{"formula": "AlN(0001) with 0.75 ML OH and 0.25 ML H2O on top Al sites", "case": "recoil ejection of H from the surface, single recoil event of 6.205 eV, outermost H knocked outward at 0° to the surface normal, 1 H-O bond to the substrate, 1.00 nm² supercell at 0 K", "xc": "r2SCAN molecular dynamics", "H kinetic energy perpendicular to the surface at 1.64 fs [eV]": 4.32, "H kinetic energy perpendicular to the surface at 3.81 fs [eV]": 1.59, "H kinetic energy perpendicular to the surface at 8.42 fs [eV]": 0.33, "H kinetic energy perpendicular to the surface at 15.3 fs [eV]": 0.28, "H kinetic energy perpendicular to the surface at 21.46 fs [eV]": 0.28, "H kinetic energy perpendicular to the surface at 28.45 fs [eV]": 0.26}
{"formula": "H-saturated Si(110) (one H per surface Si) after addition of 9.6 H/nm²", "case": "recoil ejection of H from the surface, single recoil event of 3.933 eV, outermost H knocked outward at 0° to the surface normal, 1 H-Si bond to the substrate, 1.25 nm² supercell at 0 K", "xc": "r2SCAN molecular dynamics", "H kinetic energy perpendicular to the surface at 2.07 fs [eV]": 2.78, "H kinetic energy perpendicular to the surface at 4.78 fs [eV]": 1.28, "H kinetic energy perpendicular to the surface at 8.86 fs [eV]": 0.56, "H kinetic energy perpendicular to the surface at 14.74 fs [eV]": 0.27}